{"formula": "Mg3Cd2ZnSe6", "sg": "P3m1, No. 156", "case": "point defect As_Se (next to 1 Mg and 3 Zn), 1/24 substitution", "xc": "r²SCAN", "cell parameter a [angstrom]": 4.232, "lattice constant c [angstrom]": 20.58, "⟨dNN⟩ (dopant site, 4-fold coordination) [angstrom]": 2.555, "relative variation of the volume per atom [%]": 0.162}